Computed values

HSE06 run on ZrOS [P2₁3, #198] finished: calculated direct band gap = 4.26 eV, crystallographic density Dx = 5.00 g/cc, ΔE vs. competing phases = -21 meV/atom [measured: density 4.87 g/cm³ (cubic)]